{"formula": "orthorhombic PtSi", "sg": "Pnma", "case": "(101) surface", "xc": "DFT (r2SCAN)", "E_surf [J m⁻²]": 1.4}
{"formula": "hexagonal RuOs₃(0001) surface", "sg": "P6₃/mmc", "xc": "DFT (r2SCAN)", "E_surf [J m⁻²]": 3.1}
{"formula": "tetragonal Sn₂Ge(1 0 3) surface", "sg": "P4₂/ncm", "xc": "DFT (r2SCAN)", "E_surf [J m⁻²]": 0.7}
{"formula": "fluorite-type CuAl₂(2 1 0) surface", "xc": "DFT (r2SCAN)", "E_surf [J m⁻²]": 1.6}
{"formula": "orthorhombic Mo₃C₂(1 2 0) surface", "sg": "Pmn2₁", "xc": "DFT (r2SCAN)", "E_surf [J m⁻²]": 2.7}
{"formula": "hexagonal Nb₄BAs₃(101̄3) surface", "sg": "P6₃/mmc", "xc": "DFT-PBEsol", "E_surf [J m⁻²]": 2.4}
{"formula": "hexagonal Hf₅Ge₃N(101̄1) surface", "sg": "P6₃/mcm", "xc": "DFT (r2SCAN)", "E_surf [J m⁻²]": 2.0}
{"formula": "cubic InPaO₃(1 1 0) surface", "sg": "Pm3̄m", "xc": "DFT (r2SCAN)", "remark": "perhaps lowered by a distortion", "E_surf [J m⁻²]": 0.7}
{"formula": "orthorhombic Fe₂Pt₃(1 0 0) surface", "sg": "Fdd2", "xc": "DFT (r2SCAN)", "E_surf [J m⁻²]": 1.7}
{"formula": "orthorhombic SnGeSeS(0 3 1) surface", "sg": "Pmn2₁", "xc": "r²SCAN+rVV10", "E_surf [J m⁻²]": 0.4}
{"formula": "tetragonal TiNbRu₂(1 1 1) surface", "sg": "P4/mmm", "xc": "DFT-PBEsol", "E_surf [J m⁻²]": 2.7}
{"formula": "orthorhombic KAlO₂(1 0 2) surface", "xc": "r²SCAN+rVV10", "E_surf [J m⁻²]": 1.3}
{"formula": "HfNb5", "sg": "P-3m1", "case": "(10-12) surface", "xc": "r²SCAN+rVV10", "E_surf [J m⁻²]": 2.4}
{"formula": "Mg4InGa3Sb4Se4", "sg": "Pm", "case": "(010) surface", "xc": "r²SCAN+rVV10", "E_surf [J m⁻²]": 0.6}
{"formula": "rhombohedral MgFe₂PdO₆(112̄0) surface", "sg": "R3", "xc": "r²SCAN+U", "remark": "may be polar", "E_surf [J m⁻²]": 1.6}
{"formula": "orthorhombic CuPt₃O₄(1 0 0) surface", "sg": "Cmmm", "xc": "r²SCAN+rVV10", "E_surf [J m⁻²]": 1.6}
{"formula": "tetragonal Sr₆CaBi₂F₁₀(1 0 7) surface", "sg": "I4/mmm", "xc": "DFT (r2SCAN)", "E_surf [J m⁻²]": 0.5}
{"formula": "TlCu3In6SiTe13", "sg": "P1", "case": "(110) surface", "xc": "DFT (r2SCAN)", "E_surf [J m⁻²]": 0.3}
{"formula": "orthorhombic La₂BiO₂(2 1 1) surface", "sg": "Ibam", "xc": "DFT (r2SCAN)", "E_surf [J m⁻²]": 0.8}
{"formula": "tetragonal CdGaAlSiAs₄(1 2 1) surface", "sg": "I4̄", "xc": "DFT (r2SCAN)", "E_surf [J m⁻²]": 0.7}
{"formula": "monoclinic Bi₂O₂(SO₄)", "sg": "C2/c", "case": "(0 0 1) slab", "xc": "DFT (r2SCAN)", "E_surf [J m⁻²]": 0.4}
{"formula": "Ta3Nb", "sg": "Pm-3n", "case": "(221) surface", "xc": "DFT (r2SCAN)", "E_surf [J m⁻²]": 2.6}
{"formula": "trigonal LiCaPO₄(112̄1) surface", "sg": "P31c", "xc": "DFT-PBEsol", "remark": "perhaps lowered by a distortion", "E_surf [J m⁻²]": 0.9}
{"formula": "tetragonal MgSb₂(3 1 0) surface", "sg": "I4₁22", "xc": "r²SCAN+rVV10", "remark": "perhaps lowered by a distortion", "E_surf [J m⁻²]": 0.6}
{"formula": "monoclinic Rb₂ZrTe₃(1 1 0) surface", "sg": "P2₁/c", "xc": "DFT (r2SCAN)", "remark": "perhaps lowered by a distortion", "E_surf [J m⁻²]": 0.2}
{"formula": "PrW2Si2C", "sg": "P4/mmm", "case": "(001) surface", "xc": "DFT (r2SCAN)", "E_surf [J m⁻²]": 1.6}
{"formula": "tetragonal KAcS₂(0 0 1) surface", "sg": "P4/mmm", "case": "another cut", "xc": "r²SCAN+rVV10", "remark": "may be polar", "E_surf [J m⁻²]": 1.2}
{"formula": "tetragonal HfZrRu₂Te₂(1 0 0) surface", "sg": "P4̄m2", "xc": "DFT (r2SCAN)", "E_surf [J m⁻²]": 1.4}
{"formula": "monoclinic LaAgTi₂O₆(1 0 0) surface", "sg": "Pc", "xc": "DFT (r2SCAN)", "E_surf [J m⁻²]": 1.1}
{"formula": "Mn4GeSi3", "sg": "P21", "case": "(011) surface", "xc": "DFT (r2SCAN)", "E_surf [J m⁻²]": 1.6}
{"formula": "gamma-MnS", "sg": "P63mc", "case": "(0001) surface", "xc": "r²SCAN+rVV10", "remark": "may be polar", "E_surf [J m⁻²]": 1.1}
{"formula": "triclinic LiAlGe₆(2 1̄ 1) surface", "sg": "P1̄", "xc": "r²SCAN+rVV10", "E_surf [J m⁻²]": 1.1}